DFT results

[r2SCAN meta-GGA] YMoC2 (Pnma): incompressibility = 205 GPa
[r2SCAN meta-GGA] LiTl3Te2S6 (C2/m): EFG tensor eigenvalue Vzz for Li = -0.035 ×10²¹ V/m², asymmetry parameter of the electric field gradient at Li = 0.32, magnitude of the Li quadrupole coupling constant = 0.034 MHz, highest NQR transition frequency for Li = 0.017 MHz, EFG tensor eigenvalue Vzz for Te = -2.59 ×10²¹ V/m², asymmetry parameter of the electric field gradient at Te = 0.27
[r2SCAN meta-GGA] Li4Zn2GeSi (P-6m2): dNN(Zn–Ge) = 2.44 Å, dNN(Zn–Si) = 2.44 Å, Li–Li nearest-neighbor distance = 2.72 Å, dNN(Li–Si) = 2.74 Å
[r²SCAN+U] Na3MnCr3O8 (R-3m): Curie–Weiss θ = -30 K
[r²SCAN+rVV10] UCdBi2 (P4/mmm): real relative permittivity (n² − k²) at 633 nm = -5.4, imaginary part of the dielectric constant at a wavelength of 633 nm = 17
[r2SCAN meta-GGA] MoFe (R-3m): mean atoms-in-molecules (AIM) charge on Mo = 0.22 e, mean atoms-in-molecules (AIM) charge on Fe = -0.22 e
[r2SCAN meta-GGA] Ba6PdAg2N (P2_1/c): ΔEf = -0.35 eV atom⁻¹
[r2SCAN meta-GGA] SrMg11Al (C2/m): unscreened plasma energy of the conduction electrons = 4.47 eV, lowest principal unscreened plasma frequency = 4.05 eV, lowest plasmon excitation energy = 10.81 eV, LSPR quality factor −ε′/ε″ (λ = 633 nm) = 1.6, fraction of incident sunlight absorbed by an opaque specimen = 18 %, luminous transmittance T_lum for a 10 nm thin film = 22 %
[r2SCAN meta-GGA] TiCo5Ga2 (I4/mmm): ε2^inter(3 eV) = 22, ε2^inter(5 eV) = 8.2
[r2SCAN meta-GGA] ScPaGe2O8 (I-4m2): avg. Bader vol. (Sc) = 8.5 Å^3, avg. Bader vol. (Pa) = 14.4 Å^3, avg. Bader vol. (Ge) = 7.9 Å^3, avg. Bader vol. (O) = 13.8 Å^3
[r2SCAN meta-GGA] Li2HfO3 (C2/c): EFG tensor eigenvalue Vzz for Hf = -5.77 ×10²¹ V/m², asymmetry parameter of the electric field gradient at Hf = 0.05, magnitude of the Hf quadrupole coupling constant = 471 MHz, highest NQR transition frequency for Hf = 101 MHz
[HSE06 hybrid DFT] Ni11Ge2Se4 (P4mm): computed VBM–CBM gap = 0.00 eV